Simulation summary

Crystal & Symmetry & Theory & Result \\
\hline
Ga$_{3}$LaNi & I4mm, #107 & DFT (r2SCAN) & C11 160 GPa; C12 39.9 GPa; C13 71.2 GPa; C33 145 GPa; C44 53.0 GPa; C66 47.2 GPa \\
InZn$_{2}$Zr$_{2}$ & Cmmm, #65 & DFT (r2SCAN) & C11 179 GPa; C12 69.9 GPa; C13 90.5 GPa; C22 196 GPa; C23 69.2 GPa; C33 156 GPa \\
In$_{2}$Na$_{3}$O$_{12}$P$_{3}$ & C2/c, #15 & DFT (r2SCAN) & C11 139 GPa; C12 42.2 GPa; C13 64.7 GPa; C22 173 GPa; C23 53.8 GPa; C33 173 GPa \\
NbSiZr & Pnma, #62 & DFT (r2SCAN) & C11 264 GPa; C12 124 GPa; C13 85.3 GPa; C22 242 GPa; C23 97.8 GPa; C33 319 GPa \\
C$_{12}$H$_{15}$N$_{3}$O & P-1, #2 & r²SCAN+rVV10 & C45 -1.8 GPa; C46 3.6 GPa; C56 -0.9 GPa \\
AgGe$_{2}$SnTe$_{4}$ & P2/m, #10 & r²SCAN+rVV10 & C11 89.3 GPa; C12 34.6 GPa; C13 46.2 GPa; C22 90.4 GPa; C23 45.7 GPa; C33 77.6 GPa \\
Cs2V4O9 & I-42d & r²SCAN+U & C11 91.2 GPa; C12 36.1 GPa; C13 21.2 GPa; C33 60.3 GPa; C44 11.8 GPa; C66 32.4 GPa \\
manganese titanate-I & - & r²SCAN+U & C11 317 GPa; C12 155 GPa; C13 106 GPa; C33 245 GPa; C44 54.8 GPa; C14 12.7 GPa \\